Calculated properties

[r2SCAN] alpha-quartz SiO2 in P3221, interstitial Au, net spin 1 μB at charge +2 and 0 μB at charge +1 (remark: one charge would lose its carrier to a band; such energies were too low in their lab check): vertical emission energy if radiative (electron capture at charge +2) = 5.59 eV, vertical photoionization energy (hole release from charge +2) = 1.01 eV
[HISS] GaN, substitutional Rh on the Ga site (Rh_Ga), net spin 1 μB at charge +1 and 2 μB at charge 0 (remark: such values missed their lab check): vertical emission energy if radiative (electron capture at charge +1) = 1.81 eV, vertical photoionization energy (electron release from charge 0) = 3.17 eV, vertical emission energy if radiative (hole capture at charge 0) = 0.88 eV, vertical photoionization energy (hole release from charge +1) = 2.25 eV
[r2SCAN] monoclinic HfO2 in P2_1/c, substitutional Mo on the Hf site (Mo_Hf), net spin 1 μB at charge +1 and 2 μB at charge 0 (remark: the host also self-traps holes; such energies were too low in their lab check): vertical emission energy if radiative (hole capture at charge 0) = 1.13 eV, vertical photoionization energy (hole release from charge +1) = 2.97 eV
[DD-r2SCAN] beta-Ga2O3 in C2/m, vacancy of Ga, on the Ga site with 4 O neighbours at a mean 1.84 Å, net spin 1 μB at charge -2 and 0 μB at charge -3, in a metastable form at charge -2 (remark: one charge is never the lowest (negative U); the host also self-traps holes; such values missed their lab check): vertical emission energy if radiative (hole capture at charge -3) = 1.37 eV, vertical photoionization energy (hole release from charge -2) = 4.13 eV
[r2SCAN] alpha-Al2O3 in R-3c, substitutional Cr on the Al site (Cr_Al), net spin 3 μB at charge 0 and 4 μB at charge -1 (remark: such energies were too low in their lab check): vertical emission energy if radiative (electron capture at charge 0) = 0.09 eV, vertical photoionization energy (electron release from charge -1) = 3.19 eV, vertical emission energy if radiative (hole capture at charge -1) = 3.96 eV, vertical photoionization energy (hole release from charge 0) = 7.06 eV
[HSE06] β-Si3N4 in P63/m, Re on Si's site, net spin 1 μB at charge +2 and 2 μB at charge +1 (remark: such energies were too low in their lab check): vertical emission energy if radiative (electron capture at charge +2) = 4.19 eV, vertical photoionization energy (electron release from charge +1) = 5.77 eV, vertical photoionization energy (hole release from charge +2) = 1.58 eV
[HISS] 4H-CSi, interstitial Co atom (Co_i), net spin 2 μB at charge +1 and 1 μB at charge 0, in a metastable form at charge +1 (remark: one charge is never the lowest (negative U); such values missed their lab check): vertical emission energy if radiative (electron capture at charge +1) = 1.24 eV, vertical photoionization energy (electron release from charge 0) = 2.23 eV, vertical emission energy if radiative (hole capture at charge 0) = 1.45 eV, vertical photoionization energy (hole release from charge +1) = 2.45 eV
[HSE06] Ge, H–vacancy defect pair (H_i–V_Ge), net spin 1 μB at charge 0 and 0 μB at charge -1 (remark: the spin is unsure; such energies were too low in their lab check): vertical emission energy if radiative (electron capture at charge 0) = 0.48 eV, vertical photoionization energy (electron release from charge -1) = 0.72 eV, vertical emission energy if radiative (hole capture at charge -1) = 0.07 eV, vertical photoionization energy (hole release from charge 0) = 0.31 eV
[r2SCAN] Si, Cu at a substitutional site (Cu_Si), net spin 1 μB at charge 0 and 0 μB at charge -1 (remark: the spin is unsure; such energies were too low in their lab check): vertical emission energy if radiative (electron capture at charge 0) = 0.38 eV, vertical photoionization energy (electron release from charge -1) = 0.52 eV, vertical emission energy if radiative (hole capture at charge -1) = 0.26 eV, vertical photoionization energy (hole release from charge 0) = 0.40 eV
[DD-r2SCAN] zinc-blende SiGe in F-43m, Ni on Si's site, an ordered alloy, net spin 1 μB at charge -1 and 2 μB at charge -2 (remark: the spin is unsure; such values missed their lab check): vertical emission energy if radiative (electron capture at charge -1) = 0.31 eV, vertical photoionization energy (electron release from charge -2) = 0.48 eV, vertical emission energy if radiative (hole capture at charge -2) = 0.62 eV, vertical photoionization energy (hole release from charge -1) = 0.79 eV
[HISS] diamond (C), Cu at a substitutional site (Cu_C), net spin 2 μB at charge +1 and 3 μB at charge 0 (remark: the spin is unsure; such values missed their lab check): vertical emission energy if radiative (electron capture at charge +1) = 4.85 eV, vertical photoionization energy (electron release from charge 0) = 5.23 eV, vertical emission energy if radiative (hole capture at charge 0) = 0.79 eV, vertical photoionization energy (hole release from charge +1) = 1.17 eV
[r2SCAN] wurtzite AlN in P63mc, vacancy of Al, net spin 2 μB at charge +1 and 3 μB at charge 0 (remark: may be a broken-symmetry spin state; such energies were too low in their lab check): vertical emission energy if radiative (electron capture at charge +1) = 4.17 eV, vertical photoionization energy (hole release from charge +1) = 0.74 eV
[HSE06] HfO4Zr in Pc, Zr vacancy (V_Zr), net spin 1 μB at charge -3 and 0 μB at charge -4, in a metastable form at charge -4 (remark: one charge is never the lowest (negative U); the host also self-traps holes; such energies were too low in their lab check): vertical emission energy if radiative (hole capture at charge -4) = 0.45 eV, vertical photoionization energy (hole release from charge -3) = 3.53 eV